Compound	Symmetry	Case	Functional	Remark	Result
scheelite-type hafnium germanate	-	phosphorus-on-germanium substitution, 1 in 8	AM05	-	calculated largest energy gap near the Fermi level 4.051 eV; calculated electronic gap between occupied and empty levels 0.000 eV
(110)-oriented Heusler DyPd2Sn surface	-	thickness t = 7.1 Å	GGA-PBEsol	doubtful	magnetic moment 1.19 μB per atom
In<sub>6</sub>GaNAs<sub>6</sub>	P1	-	HSE	-	calculated electronic gap between occupied and empty levels 0.028 eV
MgLa2Co2	P4/mbm	(100) surface, 10.9 Å film	PET-OMat-S (machine-learned potential)	-	specific surface energy 0.65 J/m²
hafnium niobium aluminum carbide Hf<sub>3</sub>NbAl<sub>2</sub>C<sub>2</sub>	P3m1	neutral hafnium-site vacancy (site 3 of 3), 32-atom cell	rMS-RPBEl	-	mean density of states in a window of roughly ±0.4 eV centred on E<sub>F</sub> 0.490 states/eV per atom
strontium palladium gallium silicide SrPd<sub>2</sub>GaSi	P4/nmm	(1 0 0) surface plane, 8.6 Å film	HSE	doubtful	mean density of states in a window of roughly ±0.2 eV centred on E<sub>F</sub> 0.491 states/eV per atom
Zr<sub>4</sub>CoGa intermetallic	P4/mcc	neutral gallium-on-cobalt antisite defect, 24-atom cell	DFT-LDA	-	mean density of states in a window of roughly ±0.4 eV centred on E<sub>F</sub> 1.246 states/eV per atom
TaNi<sub>5</sub> intermetallic	C2/m	(1 0 0) surface plane, 15.2 Å film	EAM (force field)	-	specific surface energy 2.02 J/m²